| crystal | functional | remark | result |
|---|---|---|---|
| glassy 36.8La$_2$O$_3$-27.9PbO-25HfO$_2$-10.3Bi$_2$O$_3$ (mol%) | r2SCAN+rVV10 | a learned potential made the glass; this method failed its lab check; its conductivities tend to be low | Allen-Feldman thermal conductivity (600 K) 0.662 W/(m K) |
| glassy 46HfO$_2$-39.1SiO$_2$-14.9Al$_2$O$_3$ (mol%) | r2SCAN+rVV10 | a learned potential made the glass; this method failed its lab check; its conductivities tend to be low | Allen-Feldman thermal conductivity (100 K) 0.347 W/(m K); Allen-Feldman thermal conductivity (150 K) 0.486 W/(m K); Allen-Feldman thermal conductivity (200 K) 0.590 W/(m K); Allen-Feldman thermal conductivity (250 K) 0.667 W/(m K); Allen-Feldman thermal conductivity (400 K) 0.802 W/(m K); Allen-Feldman thermal conductivity (500 K) 0.849 W/(m K) |
| glassy B$_{43}$C$_{28}$N$_{29}$ (3.231 g/cm3) | r2SCAN+rVV10 | a learned potential made the glass; the glass is under strong stress; this method failed its lab check; its conductivities tend to be low | Allen-Feldman thermal conductivity (600 K) 3.58 W/(m K) |
| glassy 48.1In$_2$O$_3$-32.6GeO$_2$-19.3ZnO (mol%) | r2SCAN+rVV10 | a learned potential made the glass; this method failed its lab check; its conductivities tend to be low | Allen-Feldman thermal conductivity (600 K) 0.815 W/(m K) |
| glassy 71.7SnO$_2$-19.6HfO$_2$-8.7In$_2$O$_3$ (mol%) | r2SCAN+rVV10 | a learned potential made the glass; this method failed its lab check; its conductivities tend to be low | Allen-Feldman thermal conductivity (600 K) 0.947 W/(m K) |
| glassy 84.4SiO$_2$-9.2P$_2$O$_5$-6.4B$_2$O$_3$ (mol%) | r2SCAN+rVV10 | a learned potential made the glass; this method failed its lab check; its conductivities tend to be low | Allen-Feldman thermal conductivity (600 K) 1.00 W/(m K) |
| amorphous In80Al11Sn9 oxide | r2SCAN+rVV10 | a learned potential made the glass; this method failed its lab check; its conductivities tend to be low | Allen-Feldman thermal conductivity (100 K) 0.419 W/(m K); Allen-Feldman thermal conductivity (150 K) 0.556 W/(m K); Allen-Feldman thermal conductivity (200 K) 0.653 W/(m K); Allen-Feldman thermal conductivity (250 K) 0.721 W/(m K); Allen-Feldman thermal conductivity (400 K) 0.824 W/(m K); Allen-Feldman thermal conductivity (500 K) 0.855 W/(m K) |
| glassy Al$_{40}$O$_{60}$ | r2SCAN+rVV10 | a learned potential made the glass; this method failed its lab check; its conductivities tend to be low | Allen-Feldman thermal conductivity (100 K) 0.572 W/(m K); Allen-Feldman thermal conductivity (150 K) 0.924 W/(m K); Allen-Feldman thermal conductivity (200 K) 1.20 W/(m K); Allen-Feldman thermal conductivity (250 K) 1.40 W/(m K); Allen-Feldman thermal conductivity (400 K) 1.75 W/(m K); Allen-Feldman thermal conductivity (500 K) 1.86 W/(m K) |
| amorphous As30Ge12S32Te26 | r2SCAN+rVV10 | a learned potential made the glass; this method failed its lab check; its conductivities tend to be low | Allen-Feldman thermal conductivity (100 K) 0.128 W/(m K); Allen-Feldman thermal conductivity (150 K) 0.136 W/(m K); Allen-Feldman thermal conductivity (200 K) 0.140 W/(m K); Allen-Feldman thermal conductivity (250 K) 0.142 W/(m K); Allen-Feldman thermal conductivity (400 K) 0.144 W/(m K); Allen-Feldman thermal conductivity (500 K) 0.145 W/(m K) |
| glassy 44.6Ta$_2$O$_5$-26.8Bi$_2$O$_3$-21.4TiO$_2$-7.1Nb$_2$O$_5$ (mol%) | r2SCAN+rVV10 | a learned potential made the glass; this method failed its lab check; its conductivities tend to be low | Allen-Feldman thermal conductivity (100 K) 0.323 W/(m K); Allen-Feldman thermal conductivity (150 K) 0.438 W/(m K); Allen-Feldman thermal conductivity (200 K) 0.522 W/(m K); Allen-Feldman thermal conductivity (250 K) 0.585 W/(m K); Allen-Feldman thermal conductivity (400 K) 0.689 W/(m K); Allen-Feldman thermal conductivity (500 K) 0.722 W/(m K) |
| glassy Hf$_{0.58}$La$_{0.28}$Si$_{0.08}$Ba$_{0.06}$O$_{1.447}$N$_{0.236}$ | r2SCAN+rVV10 | a learned potential made the glass; this method failed its lab check; its conductivities tend to be low | Allen-Feldman thermal conductivity (600 K) 0.798 W/(m K) |
| glassy Si$_{78}$O$_{10}$H$_{12}$ (2.380 g/cm3) | r2SCAN+rVV10 | a learned potential made the glass; this method failed its lab check; its conductivities tend to be low | Allen-Feldman thermal conductivity (600 K) 0.697 W/(m K) |
| glassy 79.8HfO$_2$-6.7Ta$_2$O$_5$-5.6Al$_2$O$_3$-7.9ZrO$_2$ (mol%) | r2SCAN+rVV10 | a learned potential made the glass; this method failed its lab check; its conductivities tend to be low | Allen-Feldman thermal conductivity (100 K) 0.395 W/(m K); Allen-Feldman thermal conductivity (150 K) 0.550 W/(m K); Allen-Feldman thermal conductivity (200 K) 0.671 W/(m K); Allen-Feldman thermal conductivity (250 K) 0.761 W/(m K); Allen-Feldman thermal conductivity (400 K) 0.910 W/(m K); Allen-Feldman thermal conductivity (500 K) 0.957 W/(m K) |
| glassy Ag$_{21}$Sb$_7$S$_{72}$ | r2SCAN+rVV10 | a learned potential made the glass; this method failed its lab check; its conductivities tend to be low | Allen-Feldman thermal conductivity (100 K) 0.173 W/(m K); Allen-Feldman thermal conductivity (150 K) 0.189 W/(m K); Allen-Feldman thermal conductivity (200 K) 0.196 W/(m K); Allen-Feldman thermal conductivity (250 K) 0.200 W/(m K); Allen-Feldman thermal conductivity (400 K) 0.205 W/(m K); Allen-Feldman thermal conductivity (500 K) 0.206 W/(m K) |
| amorphous Zn70In30 oxide | r2SCAN+rVV10 | a learned potential made the glass; this method failed its lab check; its conductivities tend to be low | Allen-Feldman thermal conductivity (600 K) 0.859 W/(m K) |
| glassy B$_{61}$C$_{31}$N$_8$ (1.539 g/cm3) | r2SCAN+rVV10 | a learned potential made the glass; this method failed its lab check; its conductivities tend to be low | Allen-Feldman thermal conductivity (100 K) 0.362 W/(m K); Allen-Feldman thermal conductivity (150 K) 0.600 W/(m K); Allen-Feldman thermal conductivity (200 K) 0.814 W/(m K); Allen-Feldman thermal conductivity (250 K) 0.993 W/(m K); Allen-Feldman thermal conductivity (400 K) 1.33 W/(m K); Allen-Feldman thermal conductivity (500 K) 1.46 W/(m K) |
| glassy La$_{0.54}$Hf$_{0.24}$Al$_{0.22}$O$_{0.679}$N$_{0.627}$ | r2SCAN+rVV10 | a learned potential made the glass; this method failed its lab check; its conductivities tend to be low | Allen-Feldman thermal conductivity (600 K) 0.821 W/(m K) |
| glassy Ge$_{13}$Sb$_9$Te$_{78}$ | r2SCAN+rVV10 | a learned potential made the glass; this method failed its lab check; its conductivities tend to be low | Allen-Feldman thermal conductivity (600 K) 0.137 W/(m K) |
| glassy Si$_{0.76}$Al$_{0.24}$O$_{1.414}$N$_{0.31}$ | r2SCAN+rVV10 | a learned potential made the glass; this method failed its lab check; its conductivities tend to be low | Allen-Feldman thermal conductivity (600 K) 1.25 W/(m K) |
| glassy Ge$_6$As$_{39}$Te$_{55}$ | r2SCAN+rVV10 | a learned potential made the glass; this method failed its lab check; its conductivities tend to be low | Allen-Feldman thermal conductivity (600 K) 0.131 W/(m K) |
| amorphous Si28Sr26Al23Zr23 oxide | r2SCAN+rVV10 | a learned potential made the glass; this method failed its lab check; its conductivities tend to be low | Allen-Feldman thermal conductivity (100 K) 0.379 W/(m K); Allen-Feldman thermal conductivity (150 K) 0.506 W/(m K); Allen-Feldman thermal conductivity (200 K) 0.594 W/(m K); Allen-Feldman thermal conductivity (250 K) 0.656 W/(m K); Allen-Feldman thermal conductivity (400 K) 0.760 W/(m K); Allen-Feldman thermal conductivity (500 K) 0.794 W/(m K) |
| glassy Si$_{0.63}$La$_{0.37}$O$_{1.275}$N$_{0.36}$ | r2SCAN+rVV10 | a learned potential made the glass; this method failed its lab check; its conductivities tend to be low | Allen-Feldman thermal conductivity (600 K) 0.812 W/(m K) |
| glassy Si$_{0.81}$Al$_{0.12}$Zr$_{0.07}$O$_{0.496}$N$_{0.963}$ | r2SCAN+rVV10 | a learned potential made the glass; this method failed its lab check; its conductivities tend to be low | Allen-Feldman thermal conductivity (100 K) 0.437 W/(m K); Allen-Feldman thermal conductivity (150 K) 0.694 W/(m K); Allen-Feldman thermal conductivity (200 K) 0.893 W/(m K); Allen-Feldman thermal conductivity (250 K) 1.04 W/(m K); Allen-Feldman thermal conductivity (400 K) 1.31 W/(m K); Allen-Feldman thermal conductivity (500 K) 1.40 W/(m K) |
| amorphous Al43Si34Y23 oxide | r2SCAN+rVV10 | a learned potential made the glass; this method failed its lab check; its conductivities tend to be low | Allen-Feldman thermal conductivity (600 K) 1.12 W/(m K) |